DFT results

layer-ordered wurtzite AlN with Sc on 16.7% of cation sites, all in every second (0001) cation layer, stress-free, Al40Sc8N48 cell | r²SCAN+rVV10 | density ρ: 3.332 g/cm³ | effective polar phonon frequency for E ⊥ c: 642 cm-1 | effective frequency of polar phonons polarized along c: 567 cm-1
P21/c monoclinic phase of Hf0.5Zr0.5O2 with Y dopants on 6.25% of cation sites and Ta co-dopants on 6.25%, clamped to the polar phase's (001) plane at +2% biaxial strain, in its own lowest orientation, one quasi-random Hf14Zr14Y2Ta2O64 cell | r²SCAN+rVV10 | density ρ: 7.913 g/cm³ | effective IR-active phonon frequency: 341 cm-1
o-Hf0.5Zr0.5O2 (Pca2₁, polar) with 3.12% of O sites vacant and uncompensated, (001) film at 0% biaxial strain, one quasi-random Hf16Zr16O62 cell | r²SCAN+rVV10 | density ρ: 8.258 g/cm³ | effective IR-active phonon frequency: 315 cm-1
wurtzite AlN with Zn on 12.5% of the cation sites and Ge on 12.5% of the cation sites, stress-free, one quasi-random Al36Zn6Ge6N48 cell | r²SCAN+rVV10 | density ρ: 4.018 g/cm³ | effective polar phonon frequency for E ⊥ c: 627 cm-1 | effective frequency of polar phonons polarized along c: 587 cm-1